Simulation summary

At the HSE06 on r²SCAN geometries level, a Zn atom (bonded to 4 O; 2.71 Å from the defect) at interstitial H (charge +1; as a hydroxyl; nearest metals In at 2.6 Å, Ga at 2.7 Å, Zn at 2.7 Å, Zn at 2.8 Å and Ga at 3.0 Å) in amorphous InGaZnO4 (remark: such values missed their lab check; a learned potential made the glass) shows a quadrupole coupling C_Q of ⁶⁷Zn of 27.7 MHz.
According to r²SCAN with semicore states, a Zn atom (bonded to 5 O at 1.99 to 2.18 Å) in amorphous In-Ga-Zn oxide (In:Ga:Zn = 2:1:2) (defect-free, quenched sample 1) (remark: such values missed their lab check; a learned potential made the glass) has a quadrupole coupling C_Q of ⁶⁷Zn of -9.9 MHz.
According to HSE06 on r²SCAN geometries, a Zn atom (bonded to 4 O; 3.84 Å from the defect) at interstitial H (charge +1; as a hydroxyl; nearest metals Ga at 2.5 Å, Zn at 2.6 Å, Zn at 2.6 Å, Ga at 2.7 Å and In at 2.7 Å) in amorphous multicomponent oxide with In, Ga and Zn cations in a mole ratio of 1:1:2 (remark: such values missed their lab check; a learned potential made the glass) has a quadrupole coupling C_Q of ⁶⁷Zn of -17.0 MHz.
According to DFT (r2SCAN), a Zn atom (bonded to 4 O; 3.80 Å from the defect) at interstitial H (charge -1; as a hydroxyl; nearest metals Ga at 2.4 Å, Zn at 2.5 Å, In at 3.1 Å, Ga at 3.4 Å and Zn at 3.7 Å) in amorphous multicomponent oxide with In, Ga and Zn cations in a mole ratio of 1:3:2 (remark: such values missed their lab check; a learned potential made the glass; it may ionize in a larger cell; metals trap two of the electrons, and in HSE06 such forms are almost never as stable as charge +1) has a quadrupole coupling C_Q of ⁶⁷Zn of -27.1 MHz and a field-gradient asymmetry η of 0.63.
According to DFT (r2SCAN), a Zn atom (with a share of the trapped electrons; neighbours O at 1.97, 2.04 and 2.05 Å; nearest metal In at 2.73 Å; 5.01 Å from the defect) at interstitial H (charge -1; as a hydroxyl; nearest metals Zn at 2.3 Å, In at 2.6 Å, In at 2.8 Å, Zn at 2.9 Å and In at 2.9 Å) in amorphous multicomponent oxide with In, Ga and Zn cations in a mole ratio of 5:1:6 (remark: such values missed their lab check; a learned potential made the glass; it may ionize in a larger cell; metals trap two of the electrons, and in HSE06 such forms are almost never as stable as charge +1; the sign means little, as η is near 1) has a quadrupole coupling C_Q of ⁶⁷Zn of -10.1 MHz and a field-gradient asymmetry η of 0.84.
According to DFT (r2SCAN), a Zn atom (bonded to 4 O; 3.76 Å from the defect) at interstitial H (charge +1; as a hydroxyl; nearest metals Zn at 2.4 Å, Zn at 2.4 Å, Zn at 2.4 Å, In at 2.5 Å and In at 2.7 Å) in amorphous In-Zn oxide (In:Zn = 1:3) (remark: such values missed their lab check; a learned potential made the glass) has a quadrupole coupling C_Q of ⁶⁷Zn of -17.5 MHz and a field-gradient asymmetry η of 0.46.
At the HSE06 on r²SCAN geometries level, a Zn atom (bonded to 4 O; 3.19 Å from the defect) at interstitial H (charge +1; as a hydroxyl; nearest metals Zn at 2.3 Å, Zn at 2.5 Å, In at 2.6 Å, Zn at 2.9 Å and In at 2.9 Å) in amorphous In-Zn oxide (In:Zn = 1:1) (remark: such values missed their lab check; a learned potential made the glass) shows a quadrupole coupling C_Q of ⁶⁷Zn of 13.7 MHz.
According to DFT (r2SCAN), a Zn atom (bonded to 4 O; 3.96 Å from the defect) at interstitial H (charge +1; as a hydroxyl; nearest metals Zn at 2.4 Å, Zn at 2.6 Å, Zn at 2.6 Å, In at 2.7 Å and Zn at 2.8 Å) in a-InZnO (In:Zn = 1:2) (remark: such values missed their lab check; a learned potential made the glass; the sign means little, as η is near 1) has a quadrupole coupling C_Q of ⁶⁷Zn of 21.5 MHz and a field-gradient asymmetry η of 0.91.
According to HSE06 on r²SCAN geometries, a Zn atom (bonded to 4 O at 1.95 to 2.15 Å) in a-GaZnO (Ga:Zn = 1:2) (pristine structure from quench run 1) (remark: such values missed their lab check; a learned potential made the glass) has a quadrupole coupling C_Q of ⁶⁷Zn of 23.8 MHz.
According to HSE06 on r²SCAN geometries, a Zn atom (bonded to 4 O at 1.89 to 2.09 Å) in amorphous multicomponent oxide with In, Ga and Zn cations in a mole ratio of 4:2:3 (pristine structure from quench run 6) (remark: such values missed their lab check; a learned potential made the glass) has a quadrupole coupling C_Q of ⁶⁷Zn of 20.2 MHz.